We ran HSE06 on In on Hf's site in HfO2 in Pca21 (charge 0, spin 1/2, about C1 symmetry, nucleus: Hf with 7 O at 2.05 to 2.20 Å, 2.14 Å from the atom with the most spin) (remark: a lower, rearranged state exists; the electron may be partly the host's own; the isotropic part lacks core polarization) and found that its ¹⁷⁷Hf principal hyperfine coupling constant (smallest in magnitude) is -10.2 MHz, its ¹⁷⁷Hf principal hyperfine coupling constant (middle by magnitude) is -10.2 MHz and its largest-magnitude principal value of the ¹⁷⁷Hf hyperfine tensor is -11.1 MHz.

When a shorted FeCAP made of (001)-oriented Pca21 HfO2 and Nb(110) electrodes (8 cation monolayers, bcc niobium epitaxially strained to the film, atomically sharp interfaces, single domain, P measured from cubic fluorite) is calculated with TASK on r²SCAN+rVV10 geometries (remark: not checked against measurements), the E⊥ in the film (normal to the film plane, negative if opposing P) is 2.8 MV/cm.

We ran RPBE//rev-vdW-DF2 on the reaction Mo(CH2CHCH2)Cp(CO)2* → Mo(CH2CCH2)Cp(CO)2* + H* on Mo(321) precovered with 1.8 CH2CHCH2 per nm² (1.67 nm² surface supercell) (remark: the layer rearranges into a higher form than its reference, and a lower one may exist; the search may have missed a lower arrangement of the layer) and found that its ETS relative to the gas-phase reactant is -0.21 eV.

When a Ga atom (bonded to 4 O; 3.41 Å from the defect) at an O vacancy (charge 0; the missing O was bonded to 1 In, 1 Ga and 1 Zn; nearest metals Zn at 1.5 Å, Ga at 1.7 Å, In at 2.5 Å, In at 3.1 Å and Ga at 3.4 Å) in non-crystalline In–Ga–Zn oxide with [In]:[Ga]:[Zn] = 3:2:1 is calculated with HSE06 on r²SCAN geometries (remark: such values missed their lab check; a learned potential made the glass), the C_Q (e²qQ/h) of ⁷¹Ga is -21.5 MHz.